RuNiCo (Imm2, #44) was studied in r2SCAN meta-GGA, where its average DOS within approximately ±0.2 eV of the Fermi level equals 1.215 states/eV per atom and its avg. Fermi velocity vF equals 2.515 10⁵ m/s.
CoAg2 (Fm-3m, #225) was studied in optB88-vdW (remark: doubtful: the average over energy may be far from the value at the Fermi level itself, and can even change the other way), where its average DOS within approximately ±0.2 eV of the Fermi level equals 1.695 states/eV per atom.
HfMoS4 (P-6m2, #187) was studied in DFT-LDA (remark: doubtful), where its average DOS within approximately ±0.2 eV of the Fermi level equals 0.148 states/eV per atom.
Within DFT-LDA, PtPdSTe (R3m, #160) is found to have an average DOS within approximately ±0.2 eV of the Fermi level of 0.560 states/eV per atom and an avg. Fermi velocity vF of 5.551 10⁵ m/s.
Within DFT (PBE), Cu5S4Te (Cm, #8) is found to have an average DOS within approximately ±0.2 eV of the Fermi level of 0.825 states/eV per atom.
Pt2NiGe2 (Amm2) (+1% uniaxial strain along [100]) was studied in r2SCAN meta-GGA, where its average DOS within approximately ±0.2 eV of the Fermi level equals 0.411 states/eV per atom.
Within DFT (PBE), Sr2CoMnO5 (P4/mmm, #123) (-1.2% uniaxial strain along [001]) is found to have an average DOS within approximately ±0.2 eV of the Fermi level of 0.669 states/eV per atom, a spin polarization P close to the Fermi level of -76.18 %, a maximum spin magnetic moment on a single atom of 2.938 Bohr magnetons, a strain energy of 1.233 meV per atom and a uniaxial stress σ (positive in tension) of -2.565 GPa.
MoCo3GeSi3 (R3, #146) (at 2 GPa) was studied in DFT-LDA, where its average DOS within approximately ±0.2 eV of the Fermi level equals 0.720 states/eV per atom.
Within DFT (PBEsol), Ru3Ir (Pmm2, #25) (+4.5% biaxial strain in the (001) plane) is found to have an average DOS within approximately ±0.2 eV of the Fermi level of 0.979 states/eV per atom.
Within DFT-LDA, ZnCd2SnO5 (P3m1, #156) (on the lattice of ZnGe2SnO5) is found to have an average DOS within approximately ±0.2 eV of the Fermi level of 0.406 states/eV per atom.
Ga2S2Se (P-3m1) was studied in PBE+D3(BJ), where its average DOS within approximately ±0.2 eV of the Fermi level equals 0.380 states/eV per atom.
Within DFT-LDA, Ni4N (P-43m) is found to have an average DOS within approximately ±0.2 eV of the Fermi level of 0.897 states/eV per atom.
Ru2NiAl3 (Cmmm, #65) (+1.5% biaxial strain in the (001) plane) was studied in DFT-LDA (remark: doubtful: the average over energy may be far from the value at the Fermi level itself, and can even change the other way), where its average DOS within approximately ±0.2 eV of the Fermi level equals 0.288 states/eV per atom.
MnSSe (P2/m, #10) was studied in rev-vdW-DF2, where its average DOS within approximately ±0.2 eV of the Fermi level equals 0.543 states/eV per atom, its spin polarization P close to the Fermi level equals -26.47 % and its maximum spin magnetic moment on a single atom equals 2.737 Bohr magnetons.
Ta3W2Al5 (P4/mmm, #123) was studied in WC, where its average DOS within approximately ±0.2 eV of the Fermi level equals 0.570 states/eV per atom.
ThRu3Si2 (P6/mmm) (+2% biaxial strain in the (11-20) plane) was studied in DFT (PBEsol), where its average DOS within approximately ±0.2 eV of the Fermi level equals 0.723 states/eV per atom and its average in-plane stress (tensile positive) equals 6.779 GPa.